| formula | space group | case | theory | remark | VBM depth below vacuum [eV] |
|---|---|---|---|---|---|
| ZrSnS4 | - | ultrathin sheet | DFT-LDA | - | 6.6 |
| litharge (lead(II) oxide) | - | ultrathin sheet, 1 layer | DFT-LDA | - | 5.1 |
| trigonal GaInAsSb | No. 156 | (11-20) surface plane, 8.7 Å film | HSE | - | 5.3 |
| hexagonal-diamond germanium | No. 194 | (11-20) surface plane, 10.0 Å film, hydrogen-capped | r²SCAN | - | 4.6 |
| Ge2Si3 | C2/m | (100) surface, 17.1 Å film, hydrogen-capped | GGA-PBE | - | 4.6 |
| BP | P-6m2 | sheet, 1 layer | LAK | - | 5.3 |
| chalcopyrite AgGaS2 | I-42d | (110) surface, 8.0 Å film | PBE0@PBE | - | 7.2 |
| trigonal ordered Al0.5Ga0.5P | No. 156 | (11-20) surface plane, 3.9 Å film | HSE06@PBE | - | 6.4 |
| trigonal ordered AlAs0.5Sb0.5 | No. 156 | (11-20) surface plane, 8.4 Å film | rev-vdW-DF2 | - | 5.2 |
| hexagonal diamond Si | P63/mmc | (10-10) surface, 13.3 Å film, hydrogen-capped | GGA-PBEsol | - | 4.5 |
| rhombohedral SnBiSbTe4 | No. 160 | ultrathin sheet, 2 layers | optB88-vdW | doubtful | 5.0 |
| rhombohedral CuAgBr2 | No. 160 | (11-20) surface plane, 6.1 Å film | GGA-PBEsol | - | 5.5 |
| orthorhombic ordered Sn0.5Si0.5O2 | No. 20 | (110) surface plane, 15.3 Å film | DFT-LDA | - | 8.8 |
| ScAlO3 | R3c | (11-20) surface, 10.2 Å film | GGA-PBEsol | - | 6.7 |
| K2PtH4 | I4/mmm | (100) surface, 5.7 Å film | GGA-PBEsol | - | 4.8 |
| trigonal SnSSe | No. 156 | ultrathin sheet, 1 layer | rev-vdW-DF2 | doubtful | 6.5 |
| orthorhombic ordered Si0.5Ge0.5O2 | No. 65 | (010) surface plane, 9.3 Å film | LAK | - | 7.9 |
| orthorhombic ordered W0.5Mo0.5Se2 | No. 59 | ultrathin sheet, 2 layers | PBE+D3(BJ) | - | 5.0 |
| orthorhombic calcium magnesium silicide (CaMgSi) | No. 62 | (010) surface plane, 11.0 Å film | GGA-PBEsol | - | 3.5 |
| tetragonal CsTlClI | No. 99 | (110) surface plane, 17.1 Å film | HSE06@PBE | - | 5.3 |
| As2SSe2 | Cm | sheet, 1 layer | HSE06@PBE | doubtful | 5.6 |
| lead selenide (PbSe) | - | (110)-oriented slab, about 13 Å thick, with Ge for the outermost Pb | HSE06@PBE | - | 5.6 |
| beta-germanium nitride | No. 176 | (0001) surface plane, 4.6 Å film | PBEsol+D3 | - | 6.0 |
| tetragonal LaSH | No. 129 | (100) surface plane, 16.3 Å film | r²SCAN | - | 3.9 |